Computed values

Ag2GaBO4 (I-4), (100)-oriented surface, slab thickness = 12.1 Å by HSE03 => calculated bandgap energy 1.93 eV
RbAgO2 (Cmcm), phosphorus atom occupying an oxygen lattice site, substitution level 1/16 by r²SCAN+D4 => calculated largest E_g near the Fermi energy 1.203 eV, calculated HOMO-LUMO gap 1.203 eV
K2MgH4Cr2O10 (P-1), As substituting for O (site 3 of 5), 1 in 20 by GGA-PBEsol => total spin moment per cell 1 μB, maximum site-projected spin moment 0.212 μB
Heusler MnCo2Ge, cadmium atom occupying a manganese lattice site, doped with 12.5% cadmium by GGA-PBEsol => unit-cell parameter a 5.684 Å, ⟨d⟩ from the doped site to its 8 NNs 2.539 Å, change in average atomic volume 1.639 %
Nb6Si3S3Te2Se (P31m) by r²SCAN+D3(BJ) => density of states within about 0.4 eV of the Fermi energy 0.370 states/eV per atom, ΔH_mix relative to Nb2SiSTe (P3m1) and Nb2SiSSe (P3m1) 0.376 meV/atom
B2S2O9 (C2), 2D sheet, 3 monolayers by HSE06+D3 => E_vac − E_CBM 1.55 eV
VRh5, (010)-cut slab, approximately 11 Å thick, with Ir on the outermost Rh sites by r²SCAN => calculated bandgap energy 0.00 eV
Ti5Ru6Al (Immm) by r²SCAN => unit-cell parameter a 4.313 Å, lattice parameter b 6.112 Å, lattice parameter c 12.95 Å, crystal density 8.491 g/cc, mean nearest-neighbour distance 2.619 Å, shortest interatomic contact 2.600 Å
CoC4N2H8O4 (C2/m), neutral hydrogen interstitial, supercell size: 38 atoms by r²SCAN => calculated largest E_g near the Fermi energy 0.850 eV, calculated HOMO-LUMO gap 0.246 eV
Nb2VW (Fm-3m), (110) surface, 9.0 Å film by HSE => density of states within about 0.2 eV of the Fermi energy 0.822 states/eV per atom
Ca2Mn2O2SSe (P1), Cu substituting for Mn (9-fold site), 1 in 8 by HSE => calculated largest E_g near the Fermi energy 1.669 eV, calculated HOMO-LUMO gap 1.370 eV, total spin moment per cell 4 μB, maximum site-projected spin moment 4.098 μB
InGa4BAs6 (Pm) by r²SCAN (remark: doubtful: the cell and its end members may not have kept one structure) => ΔH_mix relative to In5BAs6 (Pm) and Ga5BAs6 (Pm) 15.21 meV/atom
V5MnRu6 (Cmmm) by PET-OMat-S (machine-learned potential) (remark: not the ground state) => cell volume per atom 13.6 Å³ per atom
MgRuGa (I4mm) by GGA-PBEsol => Debye temperature (elastic) 392.8 K
Ba3Zn2NiO6 (C2) by HSE => shear sound speed (polycrystalline) 2.502 km/s, Debye temperature (elastic) 326.2 K
MgYPt2 (Fm-3m), (110)-oriented surface, slab thickness = 7.0 Å by r²SCAN => calculated bandgap energy 0.00 eV
Fe13Co2Ir (P4/mmm) by PET-OMat-S (machine-learned potential) => bulk modulus 157 GPa
Ti3WRu2 (P4/mmm), (110)-oriented surface, slab thickness = 4.3 Å by r²SCAN => density of states within about 0.2 eV of the Fermi energy 0.977 states/eV per atom
Sr2IrPt3Ge4 (C222), lanthanum atom occupying a strontium lattice site, substitution level 1/6 by vdW-DF2 => density of states within about 0.4 eV of the Fermi energy 0.476 states/eV per atom
tungsten triselenide (Cmcm) by rVV10 => bulk modulus 34 GPa
KScSeTe (R3m), (11-20)-oriented surface, slab thickness = 6.1 Å by r²SCAN => E_vac − E_VBM 4.46 eV
Hf2CuGa (Fm-3m), cobalt atom occupying a copper lattice site, doped with 12.5% cobalt by PBEsol+DMFT => maximum long-time d-shell magnetic moment in the paramagnetic phase 1.582 μB, largest instantaneous d-electron local moment 1.862 μB
Mg4HfAg5 (P4/mmm) by r²SCAN => cell volume per atom 18.3 Å³ per atom
Ba3MgO (Pm-3m), lithium atom occupying a magnesium lattice site, substitution level 1/8 by vdW-DF3-opt1 => density of states within about 0.4 eV of the Fermi energy 0.951 states/eV per atom